Computed values

r2SCAN run on β-Ga2O3 (C2/m) with Ta on 8.33% of the Ga sites (3.2×10²¹ cm⁻³), periodic array of neutral dopants, site beside 6 O, at the undoped r2SCAN lattice, no spin-orbit coupling (remark: not checked against measurements; dopant states pin the Fermi level, so the carrier count is an estimate) finished: atom-projected weight of Ta at the conduction band edge EC = 8.0 %, CB edge exchange splitting (minority spin minus majority spin) = 0.116 eV
TASK on r²SCAN+rVV10 geometries run on 2H polytype of MoTe2 (P63/mmc) with tantalum replacing 12.5% of the molybdenum (1.6×10²¹ dopant atoms per cm³), neutral dopants periodically arranged in the layered bulk, cell fixed to the undoped r2SCAN+rVV10 one, spin-orbit interaction omitted (remark: not checked against measurements) finished: atom-projected weight of Ta at the conduction band edge EC = 1.7 %, CB edge exchange splitting (minority spin minus majority spin) = 0.021 eV